Computed values

PBEsol predicts that Cd2TiO4 (P4322) has an E_form of -1.97 eV atom⁻¹.

r²SCAN predicts that Au replacing Pt in LaPt2PdSi2 (C2/m) (substitution level 1/8) has a substitution energy E_sub of 1.41 eV.

HSE12s gives a (111) film of K2VBr6 (about 12 Å thick (on the ordered crystal's own axes), with Ag for the outermost K) a maximum site-projected spin moment of 1.093 μ_B.

SevenNet-0 (machine-learned potential) gives a neutral Cd interstitial in Cd6S2Se3Te (Pm) (relative to the pure elements, supercell of 24 atoms) a ΔEf of 1.01 eV.

DD-PBE0 predicts that a neutral missing Ti atom in BaCa2Ti2H14 (I4/mmm) (38 atoms per supercell) has a calculated maximum bandgap in the neighbourhood of the Fermi energy of 3.093 eV and a calculated E_LUMO − E_HOMO of 3.093 eV.

SCAN+rVV10 gives Lu replacing Mg in geikielite (MgTiO3) (substitution level 1/8) a total spin magnetic moment of the cell of 1 μ_B and a maximum site-projected spin moment of 0.460 μ_B.

HSE06 predicts that a neutral missing O atom (6-fold site) in BaCaTa2O6 (P4/mmm) (relative to the pure elements, supercell of 30 atoms) (remark: doubtful: it includes the strain energy of another functional's geometry) has a ΔEf of 6.38 eV.

HSE06 gives a neutral Sn interstitial in Ti6GaSn2 (P31m) (27 atoms per supercell) a density of states within about 0.4 eV of the Fermi energy of 0.588 states/eV per atom.